Simulation summary

Calculations on CaIn4Rh (Pmma) (structure optimized with r2SCAN, axes chosen so that a > c > b) with r2SCAN + Boltzmann transport with a constant mean free path (remark: this method missed its lab check) yield an apparent carrier density from the size of the mean Hall coefficient at 295 K of 0.924 ×10²² cm⁻³ and a Hall mobility at 295 K per nm of mean free path of 2.31 cm²/(V s). Calculations on Hf2Cd (I4/mmm) (r2SCAN structure) with r2SCAN + Boltzmann transport with a constant mean free path (remark: this method missed its lab check) yield an apparent carrier density from the size of the mean Hall coefficient at 295 K of 1.24 ×10²² cm⁻³ and a Hall mobility at 295 K per nm of mean free path of 2.91 cm²/(V s).